Pd16CuSe31(011) surface (space group P1)
functional: DFT-r2SCAN
surface energy: 0.5 J/m^2

La2Ni3IrGe4 (space group P4mm), (113) surface, no spin
functional: DFT-r2SCAN
surface energy: 1.3 J/m^2